We ran DFT (r2SCAN) on the (100) surface of TaZn3 [Pm-3m] and found that its surface energy is 2.1 J/m2.
When the (111) Ba2ZnSe3 surface [Pnma, no. 62] is calculated with r2SCAN+rVV10, the surface energy is 0.6 J/m2.
We ran DFT (r2SCAN) on the (001) HfVGe surface [I4/mmm, no. 139] and found that its surface energy is 2.0 J/m2.
When the (010) surface of C18H5BO2NSClF10 [P-1] is calculated with r2SCAN+rVV10, the surface energy is 0.1 J/m2.
When the (041) Fe2AlB2 MAB phase surface is calculated with DFT (r2SCAN), the surface energy is 2.2 J/m2.
We ran DFT (r2SCAN) on the (110) ordered ZnSe0.75S0.25 surface [I-42m, no. 121] and found that its surface energy is 0.5 J/m2.
When the (210) CaPbSe2 surface [P4/mmm, no. 123] is calculated with r2SCAN+rVV10, the surface energy is 0.6 J/m2.
When the (010) Ca3CdO4 surface [Cmmm, no. 65] is calculated with DFT (r2SCAN), the surface energy is 0.8 J/m2.
We ran DFT (r2SCAN) on the (001) NaCo2S4 surface [Pm, no. 6] (non-spin-polarized) and found that its surface energy is 0.3 J/m2.
When the (110) surface of CaCdZn2Te4 [I-42m] is calculated with r2SCAN+rVV10, the surface energy is 0.4 J/m2.
When the (001) surface of V3O5 [P2/c] is calculated with DFT (r2SCAN), the surface energy is 1.2 J/m2.
We ran r2SCAN+rVV10 on the (010) CaB2C6 surface [Fmm2, no. 42] (remark: may be polar) and found that its surface energy is 1.1 J/m2.
When the (001) Y4Ni2Zn3 surface [P2/m, no. 10] (non-spin-polarized) is calculated with DFT (r2SCAN), the surface energy is 1.1 J/m2.
When the (11-20) Mg3Te2S surface [P3m1, no. 156] is calculated with r2SCAN+rVV10, the surface energy is 0.4 J/m2.
We ran DFT (r2SCAN) on the (02-21) Mg2Cr3TiS8 surface [R-3m, no. 166] (remark: may be polar) and found that its surface energy is 0.8 J/m2.
We ran DFT (r2SCAN) on the (11-20) CdGaPS surface [R3m, no. 160] and found that its surface energy is 0.6 J/m2.